Relaxed structures from a DFT study of Ta substituting for Al at the Σ11 (113)[1-10] symmetric tilt grain boundary in L12 Al3Sc

They can include metastable forms and reference structures, such as a clean host or a free molecule. Learned potentials proposed many of the starting structures, and made any amorphous part.

A periodic cell (Al131Sc44Ta), relaxed in r2SCAN with the first 24 atoms held:
176
Lattice="11.5587 0 0 -2.8897 9.5839 0 0 0 27.6791" pbc="T T T"
Al 4.335 4.705 0
Al 10.114 4.705 0
Sc 1.445 4.833 0
Sc 7.224 4.833 0
Al 0.033 9.565 0
Al 2.856 9.565 0
Al 5.812 9.565 0
Al 8.636 9.565 0
Al -0.01 2.573 1.354
Al 2.9 2.573 1.354
Al 5.769 2.573 1.354
Al 8.679 2.573 1.354
Al 1.445 7.404 1.386
Al 7.224 7.404 1.386
Sc -1.445 7.397 1.471
Sc 4.335 7.397 1.471
Sc -1.445 7.397 26.208
Sc 4.335 7.397 26.208
Al -0.01 2.573 26.325
Al 2.9 2.573 26.325
Al 5.769 2.573 26.325
Al 8.679 2.573 26.325
Al 1.445 7.404 26.293
Al 7.224 7.404 26.293
Sc 4.334 0.413 2.614
Sc 10.114 0.413 2.615
Al 1.445 0.467 2.559
Al 7.224 0.467 2.556
Al 0.01 5.192 2.553
Al 2.884 5.192 2.555
Al 5.788 5.191 2.556
Al 8.663 5.192 2.553
Sc 1.447 3.052 3.835
Al 4.337 3.053 3.809
Sc 7.228 3.05 3.832
Al 10.117 3.052 3.809
Al 0.005 7.846 3.85
Al 2.889 7.848 3.85
Al 5.785 7.846 3.851
Al 8.668 7.848 3.853
Sc -1.439 5.665 5.038
Al 1.449 5.673 5.047
Sc 4.338 5.666 5.045
Al 0.005 0.879 5.067
Al 2.89 0.881 5.068
Al 5.783 0.883 5.062
Al 8.669 0.879 5.067
Al 7.229 5.669 5.052
Al 0.002 3.499 6.304
Al 2.896 3.498 6.304
Al 5.781 3.499 6.3
Al 8.674 3.499 6.3
Al -1.44 8.28 6.311
Sc 1.449 8.287 6.301
Al 4.338 8.284 6.305
Sc 7.228 8.284 6.307
Sc 1.448 1.319 7.536
Al 4.338 1.327 7.516
Sc 7.225 1.315 7.526
Al 10.114 1.323 7.525
Al 0.003 6.103 7.529
Al 2.906 6.107 7.537
Al 5.782 6.101 7.539
Al 8.678 6.098 7.527
Al 1.455 3.93 8.8
Sc 4.337 3.937 8.796
Al 7.231 3.927 8.783
Sc 10.122 3.94 8.795
Al 0.007 8.736 8.775
Al 2.891 8.732 8.755
Al 5.781 8.71 8.769
Al 8.668 8.723 8.771
Al -0.007 1.746 9.979
Al 2.889 1.754 9.988
Al 5.769 1.756 9.979
Al 8.674 1.754 9.974
Sc 7.241 6.538 9.996
Al -1.436 6.551 10.033
Sc 1.449 6.561 9.969
Al 4.309 6.556 10.113
Sc -1.467 9.193 11.213
Sc 4.337 9.21 11.211
Al 0.018 4.409 11.285
Al 5.799 4.394 11.276
Al 8.672 4.399 11.279
Al 2.907 4.489 11.335
Al 1.453 9.113 11.299
Al 7.223 9.113 11.285
Al 1.453 2.197 12.431
Sc 4.329 2.216 12.36
Al 7.221 2.196 12.449
Sc 10.118 2.187 12.366
Al 5.722 6.967 12.446
Al 0.032 7.011 12.464
Al 8.687 7.011 12.487
Ta 2.876 7.069 12.621
Al 0.031 0.018 13.835
Al 2.859 0.002 13.821
Al 5.736 0.036 13.823
Al 8.62 0.013 13.812
Sc 7.247 4.747 13.839
Al -1.436 4.887 13.836
Al 4.327 4.913 13.776
Sc 1.45 4.724 13.882
Al 5.766 7 15.141
Al 1.427 2.158 15.222
Al 7.204 2.171 15.206
Al 0.017 7.012 15.175
Al 8.684 7.004 15.188
Sc 4.317 2.187 15.3
Sc 10.1 2.192 15.309
Al 2.848 6.944 15.281
Al 0 4.393 16.403
Al 2.869 4.36 16.44
Al 5.761 4.398 16.371
Al 8.649 4.394 16.391
Al 1.43 9.123 16.422
Al 7.209 9.112 16.386
Sc -1.45 9.163 16.446
Sc 4.313 9.162 16.436
Al 4.322 6.526 17.642
Al -0.007 1.732 17.69
Al 2.882 1.73 17.696
Al 5.773 1.737 17.691
Al 8.653 1.731 17.683
Al -1.457 6.536 17.651
Sc 1.431 6.531 17.707
Sc 7.211 6.531 17.666
Al 1.44 3.911 18.902
Sc 4.335 3.918 18.896
Al 7.217 3.915 18.89
Sc 10.107 3.921 18.876
Al -0.007 8.709 18.912
Al 2.88 8.712 18.915
Al 5.768 8.703 18.896
Al 8.656 8.707 18.901
Sc 1.438 1.301 20.148
Sc 7.22 1.304 20.146
Al 10.109 1.308 20.148
Al 5.778 6.087 20.146
Al 8.668 6.091 20.142
Al 4.33 1.308 20.157
Al -0.009 6.087 20.155
Al 2.889 6.089 20.153
Al -0.01 3.486 21.378
Al 2.886 3.486 21.38
Al 5.774 3.485 21.379
Al 8.664 3.49 21.372
Al -1.452 8.267 21.368
Sc 1.439 8.274 21.378
Al 4.329 8.269 21.365
Sc 7.218 8.274 21.369
Al -0.001 0.87 22.611
Al 2.884 0.871 22.613
Al 5.779 0.871 22.613
Al 8.663 0.871 22.609
Sc -1.449 5.657 22.641
Al 1.441 5.66 22.633
Sc 4.331 5.656 22.638
Al 7.22 5.662 22.628
Sc 1.442 3.044 23.846
Sc 7.223 3.045 23.845
Al 0 7.841 23.828
Al 2.886 7.842 23.828
Al 5.78 7.841 23.827
Al 8.663 7.839 23.827
Al 4.333 3.045 23.871
Al 10.111 3.046 23.87
Sc 4.333 0.409 25.065
Sc 10.111 0.41 25.062
Al 1.442 0.464 25.123
Al 7.222 0.464 25.122
Al 0.007 5.187 25.125
Al 2.88 5.189 25.126
Al 5.786 5.188 25.124
Al 8.658 5.189 25.126

A periodic cell (Al131Sc44Ta), relaxed in r2SCAN with the first 24 atoms held:
176
Lattice="11.5587 0 0 -2.8897 9.5839 0 0 0 27.6791" pbc="T T T"
Al 4.335 4.705 0
Al 10.114 4.705 0
Sc 1.445 4.833 0
Sc 7.224 4.833 0
Al 0.033 9.565 0
Al 2.856 9.565 0
Al 5.812 9.565 0
Al 8.636 9.565 0
Al -0.01 2.573 1.354
Al 2.9 2.573 1.354
Al 5.769 2.573 1.354
Al 8.679 2.573 1.354
Al 1.445 7.404 1.386
Al 7.224 7.404 1.386
Sc -1.445 7.397 1.471
Sc 4.335 7.397 1.471
Sc -1.445 7.397 26.208
Sc 4.335 7.397 26.208
Al -0.01 2.573 26.325
Al 2.9 2.573 26.325
Al 5.769 2.573 26.325
Al 8.679 2.573 26.325
Al 1.445 7.404 26.293
Al 7.224 7.404 26.293
Sc 4.328 0.412 2.618
Sc 10.11 0.412 2.611
Al 1.442 0.465 2.559
Al 7.219 0.468 2.559
Al 0.006 5.189 2.554
Al 2.877 5.191 2.556
Al 5.783 5.19 2.554
Al 8.658 5.19 2.556
Sc 1.439 3.043 3.836
Sc 7.217 3.05 3.842
Al 10.107 3.05 3.811
Al 4.326 3.051 3.806
Al 2.88 7.842 3.849
Al -0.003 7.841 3.851
Al 5.778 7.844 3.854
Al 8.662 7.845 3.852
Sc -1.451 5.66 5.043
Al 1.439 5.665 5.048
Sc 4.33 5.659 5.046
Al -0.008 0.872 5.067
Al 2.882 0.877 5.075
Al 5.766 0.875 5.069
Al 8.664 0.875 5.059
Al 7.22 5.673 5.05
Al -0.009 3.496 6.303
Al 2.882 3.485 6.302
Al 5.769 3.496 6.315
Al 8.668 3.502 6.312
Al -1.455 8.274 6.313
Sc 1.432 8.278 6.297
Al 4.32 8.269 6.317
Sc 7.215 8.283 6.31
Sc 1.421 1.31 7.527
Sc 7.24 1.304 7.497
Al 10.107 1.322 7.538
Al -0.011 6.101 7.533
Al 2.877 6.12 7.532
Al 5.785 6.103 7.535
Al 8.658 6.094 7.539
Al 4.343 1.317 7.591
Al 1.426 3.917 8.79
Al 7.196 3.894 8.832
Sc 10.116 3.941 8.8
Sc 4.294 3.983 8.777
Al -0.002 8.724 8.77
Al 5.776 8.726 8.776
Al 8.665 8.721 8.769
Al 2.861 8.775 8.8
Al 2.928 1.744 9.987
Al -0.007 1.752 9.99
Ta 5.753 1.763 10.001
Al 8.6 1.773 10.002
Al -1.449 6.55 10.029
Sc 1.434 6.537 10
Al 4.327 6.552 10.036
Sc 7.224 6.567 10.007
Al 5.804 4.357 11.241
Sc -1.464 9.18 11.223
Al 1.464 9.179 11.223
Al -0.004 4.409 11.288
Al 2.865 4.408 11.278
Al 8.659 4.413 11.287
Al 7.221 9.146 11.283
Sc 4.346 9.151 11.257
Al 1.424 2.192 12.431
Sc 4.303 2.213 12.425
Al 7.196 2.204 12.384
Sc 10.105 2.21 12.392
Al 0.002 7.039 12.477
Al 2.869 7.036 12.496
Al 5.782 6.997 12.486
Al 8.677 7.029 12.492
Al 0.036 0.025 13.847
Al 2.861 0.008 13.837
Al 8.649 0.031 13.847
Sc 1.456 4.761 13.837
Sc 7.244 4.772 13.849
Al -1.431 4.898 13.848
Al 4.351 4.911 13.843
Al 2.928 9.582 13.86
Al 1.473 2.181 15.206
Al 7.248 2.175 15.178
Al 0.007 7.019 15.188
Al 2.916 7.011 15.207
Al 5.784 7.026 15.192
Al 8.692 7.021 15.196
Sc 4.36 2.184 15.321
Sc 10.143 2.199 15.324
Al 0.029 4.401 16.394
Al 2.898 4.396 16.395
Al 5.805 4.397 16.394
Al 8.675 4.398 16.393
Al 1.464 9.122 16.409
Al 7.242 9.129 16.408
Sc -1.428 9.18 16.459
Sc 4.353 9.177 16.467
Al 0.024 1.747 17.697
Al 2.903 1.744 17.695
Al 5.802 1.747 17.692
Al 8.684 1.745 17.693
Al -1.43 6.543 17.652
Sc 1.458 6.538 17.681
Al 4.35 6.539 17.651
Sc 7.239 6.541 17.674
Al 1.46 3.924 18.893
Sc 4.349 3.928 18.88
Al 7.238 3.926 18.892
Sc 10.128 3.93 18.878
Al 0.013 8.712 18.911
Al 2.899 8.713 18.911
Al 5.794 8.711 18.912
Al 8.679 8.714 18.912
Sc 1.459 1.309 20.147
Sc 7.237 1.308 20.146
Al 0.009 6.096 20.146
Al 2.902 6.095 20.146
Al 5.79 6.096 20.146
Al 8.683 6.097 20.145
Al 4.347 1.316 20.154
Al 10.126 1.315 20.151
Al 0.007 3.494 21.374
Al 2.901 3.493 21.376
Al 5.787 3.492 21.374
Al 8.681 3.493 21.375
Al -1.436 8.273 21.367
Sc 1.454 8.279 21.375
Al 4.344 8.273 21.369
Sc 7.233 8.279 21.376
Al 0.011 0.875 22.611
Al 2.895 0.875 22.612
Al 5.791 0.874 22.611
Al 8.674 0.875 22.612
Sc -1.437 5.661 22.639
Al 1.453 5.666 22.631
Sc 4.341 5.659 22.64
Al 7.232 5.666 22.63
Sc 1.45 3.048 23.844
Sc 7.229 3.048 23.844
Al 0.007 7.844 23.827
Al 2.892 7.843 23.827
Al 5.786 7.844 23.828
Al 8.671 7.843 23.827
Al 4.339 3.049 23.87
Al 10.119 3.05 23.871
Sc 4.338 0.411 25.063
Sc 10.117 0.411 25.063
Al 1.449 0.467 25.122
Al 7.228 0.466 25.123
Al 0.011 5.189 25.125
Al 2.885 5.189 25.126
Al 5.79 5.189 25.126
Al 8.663 5.191 25.126

A slab (Al131Sc44Ta), relaxed in r2SCAN with the first 24 atoms held:
176
Lattice="11.5587 0 0 -2.8897 9.5839 0 0 0 39.16" pbc="T T F"
Sc -1.445 7.403 18.724
Sc 4.334 7.403 18.724
Al -0.007 2.579 18.839
Al 2.896 2.579 18.839
Al 5.773 2.579 18.839
Al 8.675 2.579 18.839
Al 1.444 7.412 18.81
Al 7.224 7.412 18.81
Al 4.334 4.71 20.189
Al 10.114 4.71 20.189
Sc 1.444 4.84 20.193
Sc 7.224 4.84 20.193
Al 0.034 9.574 20.193
Al 2.855 9.574 20.193
Al 5.814 9.574 20.193
Al 8.635 9.574 20.193
Al -0.008 2.581 21.546
Al 2.897 2.581 21.546
Al 5.772 2.581 21.546
Al 8.677 2.581 21.546
Al 1.444 7.412 21.581
Al 7.224 7.412 21.581
Sc -1.445 7.401 21.663
Sc 4.334 7.401 21.663
Sc 1.446 4.729 6.497
Sc 7.225 4.729 6.497
Al -1.443 4.984 6.55
Al 4.336 4.984 6.55
Al 0.082 9.556 6.591
Al 2.809 9.557 6.59
Al 5.861 9.556 6.591
Al 8.589 9.557 6.589
Al 1.446 2.105 7.559
Al 7.225 2.105 7.56
Al 0.026 6.992 7.623
Al 2.866 6.992 7.622
Al 5.806 6.992 7.623
Al 8.645 6.992 7.622
Sc 4.335 2.245 7.659
Sc 10.115 2.245 7.659
Al 0 4.365 8.936
Al 2.891 4.365 8.938
Al 5.779 4.364 8.936
Al 8.67 4.365 8.938
Sc -1.444 9.122 8.988
Sc 4.335 9.122 8.988
Al 1.446 9.155 8.992
Al 7.225 9.155 8.992
Al 2.878 1.759 10.15
Al 8.658 1.759 10.15
Al -1.444 6.513 10.123
Al 4.335 6.513 10.123
Al 0.013 1.759 10.151
Al 5.792 1.759 10.151
Sc 1.446 6.52 10.216
Sc 7.225 6.52 10.217
Al 1.446 3.928 11.433
Sc 4.335 3.929 11.42
Al 7.225 3.928 11.433
Sc 10.115 3.929 11.42
Al -0.004 8.706 11.429
Al 2.897 8.706 11.429
Al 5.775 8.706 11.429
Al 8.676 8.706 11.429
Sc 1.446 1.319 12.645
Al 4.335 1.313 12.641
Sc 7.225 1.319 12.645
Al 10.114 1.313 12.64
Al -0.005 6.099 12.666
Al 2.896 6.099 12.666
Al 5.774 6.099 12.666
Al 8.676 6.099 12.666
Al -0.003 3.492 13.894
Al 2.894 3.492 13.894
Al 5.776 3.492 13.894
Al 8.674 3.492 13.894
Al -1.444 8.283 13.896
Sc 1.445 8.288 13.886
Al 4.335 8.284 13.896
Sc 7.225 8.288 13.885
Al 0.002 0.883 15.119
Al 2.887 0.883 15.12
Al 5.781 0.884 15.119
Al 8.667 0.883 15.119
Al 1.445 5.67 15.141
Al 7.225 5.67 15.141
Sc -1.444 5.663 15.163
Sc 4.335 5.663 15.164
Al 0.002 7.85 16.343
Al 2.887 7.85 16.343
Al 5.782 7.851 16.343
Al 8.666 7.85 16.343
Sc 1.445 3.052 16.357
Al 4.335 3.052 16.386
Sc 7.225 3.052 16.358
Al 10.114 3.052 16.385
Sc 4.334 0.419 17.575
Sc 10.113 0.419 17.576
Al 1.445 0.471 17.635
Al 7.224 0.47 17.634
Al 0.01 5.196 17.64
Al 2.879 5.196 17.642
Al 5.789 5.196 17.641
Al 8.659 5.197 17.641
Al 0.009 5.197 22.747
Al 2.88 5.2 22.746
Al 5.788 5.198 22.747
Al 8.658 5.197 22.747
Sc 4.334 0.422 22.808
Sc 10.114 0.418 22.804
Al 1.445 0.47 22.757
Al 7.224 0.471 22.754
Al 10.115 3.049 24.006
Sc 1.447 3.057 24.021
Al 4.334 3.057 24.01
Sc 7.222 3.054 24.024
Al 0.001 7.856 24.048
Al 5.782 7.851 24.05
Al 8.667 7.854 24.047
Al 2.887 7.852 24.05
Sc -1.444 5.665 25.227
Al 1.45 5.672 25.244
Sc 4.333 5.672 25.237
Al 7.219 5.672 25.244
Al 0.003 0.878 25.258
Al 2.888 0.882 25.263
Al 5.781 0.882 25.267
Al 8.667 0.878 25.263
Al 0 3.482 26.484
Al 2.883 3.507 26.497
Al 5.785 3.511 26.499
Al 8.673 3.485 26.485
Al -1.445 8.279 26.508
Sc 1.451 8.284 26.507
Al 4.335 8.28 26.532
Sc 7.218 8.283 26.508
Sc 1.445 1.315 27.727
Al 4.339 1.297 27.728
Sc 7.226 1.319 27.73
Al 10.11 1.3 27.729
Al 0.014 6.079 27.704
Al 8.657 6.08 27.703
Al 2.939 6.12 27.813
Al 5.728 6.122 27.813
Sc 10.114 3.897 28.936
Al 1.436 3.886 29.022
Sc 4.335 3.886 28.952
Al 7.236 3.891 29.021
Al 0.014 8.723 28.972
Al 2.941 8.661 29.04
Al 5.727 8.664 29.043
Al 8.658 8.726 28.975
Al 0.005 1.739 30.213
Al 2.881 1.74 30.224
Al 5.792 1.732 30.222
Al 8.666 1.732 30.212
Al -1.446 6.521 30.192
Sc 1.372 6.488 30.157
Sc 7.295 6.497 30.153
Ta 4.333 6.517 30.426
Al -0.027 4.344 31.541
Al 2.903 4.348 31.504
Al 5.758 4.37 31.508
Al 8.712 4.368 31.534
Al 1.427 9.072 31.511
Al 7.245 9.099 31.505
Sc -1.442 9.18 31.452
Sc 4.332 9.272 31.629
Al 1.456 2.35 32.607
Al 7.215 2.44 32.628
Al -0.048 6.915 32.649
Sc 4.353 2.034 32.68
Sc 10.102 2.077 32.659
Al 8.706 6.933 32.652
Al 2.786 6.979 32.672
Al 5.887 6.995 32.67

A slab (Al131Sc44Ta), relaxed in r2SCAN with the first 24 atoms held:
176
Lattice="11.5587 0 0 -2.8897 9.5839 0 0 0 39.16" pbc="T T F"
Sc -1.445 7.403 18.724
Sc 4.334 7.403 18.724
Al -0.007 2.579 18.839
Al 2.896 2.579 18.839
Al 5.773 2.579 18.839
Al 8.675 2.579 18.839
Al 1.444 7.412 18.81
Al 7.224 7.412 18.81
Al 4.334 4.71 20.189
Al 10.114 4.71 20.189
Sc 1.444 4.84 20.193
Sc 7.224 4.84 20.193
Al 0.034 9.574 20.193
Al 2.855 9.574 20.193
Al 5.814 9.574 20.193
Al 8.635 9.574 20.193
Al -0.008 2.581 21.546
Al 2.897 2.581 21.546
Al 5.772 2.581 21.546
Al 8.677 2.581 21.546
Al 1.444 7.412 21.581
Al 7.224 7.412 21.581
Sc -1.445 7.401 21.663
Sc 4.334 7.401 21.663
Sc 1.446 4.728 6.496
Sc 7.225 4.729 6.496
Al -1.443 4.983 6.549
Al 4.336 4.983 6.549
Al 0.082 9.556 6.59
Al 2.809 9.557 6.589
Al 5.862 9.555 6.59
Al 8.589 9.557 6.589
Al 1.446 2.104 7.559
Al 7.225 2.104 7.558
Al 0.027 6.992 7.623
Al 2.865 6.991 7.622
Al 5.806 6.992 7.623
Al 8.645 6.991 7.622
Sc 4.336 2.245 7.658
Sc 10.115 2.244 7.658
Al 0 4.364 8.935
Al 2.891 4.364 8.937
Al 5.779 4.364 8.935
Al 8.671 4.364 8.937
Sc -1.444 9.121 8.988
Sc 4.335 9.122 8.987
Al 1.446 9.154 8.992
Al 7.225 9.154 8.992
Al 2.878 1.759 10.149
Al 8.658 1.758 10.149
Al -1.444 6.513 10.123
Al 4.335 6.513 10.123
Al 0.013 1.759 10.15
Al 5.792 1.759 10.15
Sc 1.446 6.52 10.216
Sc 7.225 6.519 10.216
Al 1.446 3.928 11.432
Sc 4.335 3.928 11.419
Al 7.225 3.928 11.432
Sc 10.115 3.928 11.419
Al -0.004 8.705 11.428
Al 2.897 8.705 11.428
Al 5.775 8.705 11.428
Al 8.677 8.705 11.428
Sc 1.446 1.318 12.644
Al 4.335 1.313 12.64
Sc 7.225 1.318 12.644
Al 10.114 1.313 12.64
Al -0.005 6.099 12.666
Al 2.897 6.099 12.666
Al 5.774 6.099 12.666
Al 8.676 6.099 12.666
Al -0.003 3.491 13.893
Al 2.894 3.491 13.894
Al 5.776 3.491 13.894
Al 8.673 3.491 13.893
Al -1.445 8.284 13.896
Sc 1.445 8.287 13.885
Al 4.335 8.284 13.895
Sc 7.224 8.287 13.885
Al 0.002 0.883 15.119
Al 2.887 0.883 15.119
Al 5.781 0.883 15.119
Al 8.667 0.883 15.119
Al 1.445 5.669 15.14
Al 7.225 5.669 15.141
Sc -1.444 5.663 15.163
Sc 4.335 5.663 15.163
Al 0.002 7.851 16.343
Al 2.887 7.85 16.342
Al 5.782 7.85 16.343
Al 8.666 7.85 16.342
Sc 1.445 3.053 16.358
Al 4.335 3.052 16.385
Sc 7.224 3.052 16.358
Al 10.114 3.052 16.385
Sc 4.334 0.419 17.575
Sc 10.113 0.419 17.575
Al 1.445 0.47 17.632
Al 7.224 0.471 17.634
Al 0.009 5.196 17.64
Al 2.88 5.197 17.641
Al 5.789 5.196 17.64
Al 8.659 5.196 17.641
Al 0.01 5.196 22.745
Al 2.878 5.197 22.747
Al 5.788 5.197 22.746
Al 8.658 5.197 22.748
Sc 4.334 0.421 22.811
Sc 10.113 0.419 22.804
Al 1.444 0.468 22.754
Al 7.223 0.471 22.757
Sc 1.443 3.045 24.02
Al 4.333 3.055 24.002
Sc 7.223 3.053 24.026
Al 10.111 3.051 24.01
Al 0.002 7.85 24.047
Al 2.888 7.852 24.049
Al 8.667 7.855 24.05
Al 5.78 7.855 24.053
Sc -1.447 5.665 25.231
Al 1.444 5.673 25.224
Sc 4.337 5.668 25.238
Al 7.224 5.677 25.23
Al -0.001 0.875 25.262
Al 2.891 0.88 25.27
Al 5.777 0.882 25.274
Al 8.666 0.88 25.263
Al 0.001 3.494 26.488
Al 2.888 3.479 26.482
Al 5.789 3.498 26.492
Al 8.667 3.502 26.499
Al -1.448 8.277 26.517
Sc 1.443 8.289 26.502
Al 4.334 8.274 26.531
Sc 7.223 8.291 26.517
Sc 1.435 1.315 27.729
Sc 7.24 1.32 27.738
Al 10.119 1.322 27.734
Al 0.007 6.093 27.704
Al 2.881 6.101 27.703
Al 5.803 6.091 27.72
Al 8.66 6.092 27.726
Al 4.356 1.315 27.798
Sc 4.314 3.941 28.91
Sc 10.121 3.926 28.944
Al 1.435 3.888 29.019
Al 0.012 8.734 28.988
Al 5.798 8.737 29.017
Al 8.661 8.737 29.003
Al 2.88 8.771 29.031
Al 7.209 3.871 29.087
Sc 1.451 6.495 30.136
Al -0.003 1.757 30.218
Al 2.924 1.751 30.223
Al 8.633 1.762 30.248
Al 4.331 6.542 30.157
Sc 7.236 6.53 30.189
Al -1.43 6.553 30.155
Ta 5.743 1.732 30.301
Al 1.458 9.124 31.45
Al 5.779 4.333 31.45
Al -0.011 4.403 31.524
Al 2.903 4.357 31.505
Al 8.724 4.409 31.546
Sc 4.367 9.147 31.54
Sc -1.45 9.216 31.479
Al 7.242 9.093 31.623
Al 7.302 2.334 32.546
Al 1.439 2.352 32.581
Al 5.672 6.814 32.585
Al 2.921 6.889 32.582
Al -0.001 7.025 32.568
Al 8.801 6.963 32.574
Sc 4.304 2.107 32.727
Sc 10.154 2.153 32.693

A slab (Al131Sc44Ta), relaxed in r2SCAN with the first 24 atoms held:
176
Lattice="11.5587 0 0 -2.8897 9.5839 0 0 0 39.16" pbc="T T F"
Sc -1.445 7.403 18.724
Sc 4.334 7.403 18.724
Al -0.007 2.579 18.839
Al 2.896 2.579 18.839
Al 5.773 2.579 18.839
Al 8.675 2.579 18.839
Al 1.444 7.412 18.81
Al 7.224 7.412 18.81
Al 4.334 4.71 20.189
Al 10.114 4.71 20.189
Sc 1.444 4.84 20.193
Sc 7.224 4.84 20.193
Al 0.034 9.574 20.193
Al 2.855 9.574 20.193
Al 5.814 9.574 20.193
Al 8.635 9.574 20.193
Al -0.008 2.581 21.546
Al 2.897 2.581 21.546
Al 5.772 2.581 21.546
Al 8.677 2.581 21.546
Al 1.444 7.412 21.581
Al 7.224 7.412 21.581
Sc -1.445 7.401 21.663
Sc 4.334 7.401 21.663
Sc 1.446 4.729 6.497
Sc 7.225 4.729 6.497
Al -1.444 4.983 6.55
Al 4.336 4.983 6.55
Al 0.082 9.556 6.59
Al 2.809 9.557 6.589
Al 5.861 9.556 6.591
Al 8.589 9.557 6.59
Al 1.445 2.104 7.559
Al 7.225 2.104 7.559
Al 0.026 6.992 7.623
Al 2.865 6.992 7.622
Al 5.805 6.992 7.623
Al 8.645 6.992 7.622
Sc 4.335 2.244 7.659
Sc 10.115 2.245 7.659
Al 0 4.364 8.936
Al 2.891 4.365 8.937
Al 5.779 4.364 8.936
Al 8.67 4.365 8.937
Sc -1.444 9.122 8.988
Sc 4.335 9.122 8.988
Al 1.445 9.154 8.992
Al 7.225 9.154 8.992
Al 2.878 1.759 10.149
Al 8.657 1.759 10.149
Al -1.444 6.513 10.123
Al 4.335 6.513 10.123
Al 0.013 1.759 10.151
Al 5.792 1.759 10.151
Sc 1.445 6.52 10.216
Sc 7.225 6.52 10.216
Al 1.445 3.928 11.433
Sc 4.335 3.928 11.42
Al 7.225 3.928 11.433
Sc 10.114 3.929 11.42
Al -0.005 8.705 11.429
Al 2.897 8.705 11.428
Al 5.774 8.705 11.429
Al 8.676 8.705 11.428
Sc 1.445 1.318 12.645
Al 4.335 1.313 12.64
Sc 7.224 1.318 12.644
Al 10.114 1.313 12.64
Al -0.005 6.099 12.666
Al 2.896 6.099 12.666
Al 5.774 6.099 12.666
Al 8.675 6.099 12.666
Al -0.004 3.491 13.894
Al 2.894 3.491 13.894
Al 5.776 3.491 13.894
Al 8.673 3.491 13.894
Al -1.445 8.283 13.896
Sc 1.445 8.287 13.885
Al 4.334 8.283 13.896
Sc 7.224 8.287 13.885
Al 0.002 0.883 15.119
Al 2.887 0.883 15.119
Al 5.781 0.883 15.119
Al 8.666 0.883 15.119
Al 1.445 5.669 15.141
Al 7.224 5.67 15.141
Sc -1.444 5.663 15.163
Sc 4.335 5.663 15.162
Al 0.002 7.85 16.343
Al 2.887 7.85 16.342
Al 5.782 7.85 16.343
Al 8.666 7.85 16.343
Sc 1.445 3.052 16.358
Al 4.335 3.052 16.385
Sc 7.224 3.052 16.358
Al 10.114 3.052 16.385
Sc 4.334 0.418 17.576
Sc 10.113 0.419 17.576
Al 1.444 0.47 17.634
Al 7.224 0.47 17.634
Al 0.009 5.196 17.64
Al 2.88 5.197 17.641
Al 5.789 5.197 17.64
Al 8.659 5.196 17.641
Al 0.009 5.197 22.748
Al 2.882 5.197 22.744
Al 5.787 5.195 22.742
Al 8.662 5.195 22.744
Sc 4.335 0.421 22.81
Sc 10.115 0.419 22.802
Al 1.445 0.471 22.755
Al 7.225 0.471 22.755
Al 10.115 3.049 24.008
Sc 1.448 3.054 24.023
Al 4.335 3.053 24.01
Sc 7.222 3.051 24.024
Al 5.778 7.857 24.043
Al 8.67 7.854 24.046
Al 0.002 7.855 24.052
Al 2.888 7.855 24.052
Sc -1.438 5.663 25.232
Al 1.447 5.674 25.24
Sc 4.332 5.667 25.225
Al 7.226 5.675 25.211
Al 0.005 0.881 25.256
Al 2.889 0.88 25.27
Al 5.784 0.878 25.267
Al 8.664 0.88 25.258
Al 0.01 3.49 26.489
Al 2.889 3.498 26.501
Al 5.784 3.497 26.5
Al 8.666 3.489 26.488
Al -1.441 8.277 26.518
Sc 1.447 8.294 26.522
Al 4.33 8.285 26.512
Sc 7.223 8.286 26.496
Sc 1.445 1.321 27.735
Al 4.332 1.316 27.748
Sc 7.217 1.322 27.746
Al 10.111 1.315 27.707
Al 0.018 6.086 27.733
Al 2.885 6.099 27.741
Al 5.783 6.092 27.681
Al 8.667 6.073 27.691
Sc 10.123 3.894 28.932
Al 1.443 3.906 29.05
Sc 4.337 3.918 28.961
Al -0.002 8.715 29.009
Al 2.871 8.736 29.023
Al 5.767 8.736 28.971
Al 8.668 8.727 28.964
Al 7.2 3.903 29.099
Al -1.459 6.521 30.136
Al 4.385 6.53 30.132
Sc 7.239 6.534 30.085
Al 0.002 1.73 30.219
Al 2.877 1.714 30.238
Al 8.676 1.745 30.206
Sc 1.434 6.517 30.225
Al 5.79 1.848 30.28
Al 8.633 4.339 31.446
Al 2.92 4.305 31.515
Sc -1.48 9.143 31.491
Al 7.204 9.1 31.466
Sc 4.326 9.227 31.474
Al -0.025 4.342 31.554
Ta 5.737 4.53 31.646
Al 1.432 9.079 31.601
Al 3.238 6.758 32.539
Al 1.407 2.295 32.597
Al 7.203 2.402 32.569
Al -0.207 6.856 32.565
Al 8.607 6.86 32.568
Sc 4.324 2.125 32.722
Sc 10.104 2.074 32.662
Al 5.816 7.082 32.652
